monolayer SnSe2 supported by a polar CuBiP2Se6 monolayer, √3×√3 on 1×1 cells, rotated by 30°, the polar layer strained to fit, the polar layer's dipole away from SnSe2, which lies on its side without the Cu
functional: r2SCAN+rVV10
remark: not checked against measurements
ΔEv (SnSe2 edge minus polar-layer edge): -0.243 eV
SnSe2 VBM with respect to the vacuum level below the polar layer: -5.952 eV
CBM of SnSe2 relative to the CBM of the polar layer: -0.635 eV
EC of SnSe2 relative to E_vac on the polar-layer side of the stack: -4.809 eV

bilayer of one GaSe-type AlS layer on one polar α-In2Se3-type Ga2S3 layer, 1×1 on 1×1 cells, the polar layer strained to fit, the polar layer's dipole away from GaSe-type AlS, which lies on its sixfold side
functional: rev-vdW-DF2 with spin-orbit coupling
remark: not checked against measurements
valence band offset (GaSe-type AlS's edge minus the polar layer's): 0.470 eV
valence band edge of GaSe-type AlS relative to the vacuum below the polar layer: -4.961 eV
conduction band offset (GaSe-type AlS's edge minus the polar layer's): 0.847 eV
conduction band edge of GaSe-type AlS relative to the vacuum below the polar layer: -2.873 eV

monolayer GaSe-type AlSe on a polar monolayer of α-In2Se3-type Ga2Se3, 1×1 on 1×1 cells, the polar layer strained to fit, the polar layer's dipole away from GaSe-type AlSe, which lies on its sixfold side
functional: r2SCAN+rVV10
remark: not checked against measurements
valence band offset (GaSe-type AlSe's edge minus the polar layer's): 0.253 eV
valence band edge of GaSe-type AlSe relative to the vacuum below the polar layer: -4.745 eV
conduction band offset (GaSe-type AlSe's edge minus the polar layer's): 1.001 eV
conduction band edge of GaSe-type AlSe relative to the vacuum below the polar layer: -2.564 eV

ML HfSe2/ML In2Te3 vdW heterostructure (In2Te3 in the polar α-In2Se3 phase), 2×2 on √3×√3 cells, rotated by 30°, the polar layer strained to fit, the polar layer's dipole away from HfSe2, which lies on its sixfold side
functional: rev-vdW-DF2 with spin-orbit coupling
remark: not checked against measurements
ΔEv (HfSe2 edge minus polar-layer edge): 0.037 eV
HfSe2 VBM with respect to the vacuum level below the polar layer: -4.568 eV
CBM of HfSe2 relative to the CBM of the polar layer: -0.141 eV
EC of HfSe2 relative to E_vac on the polar-layer side of the stack: -4.275 eV